Simulation summary

compound & symmetry & theory & remark & energy relative to the composition-weighted average of Sr2BaBN3 and Pb2BaBN3 in their P4/mmm forms [meV per atom] \\
\hline
SrPbBaBN3 & I4/mmm, no. 139 & MN15 & doubtful: it includes the strain energy of another functional's geometry & -34.77 \\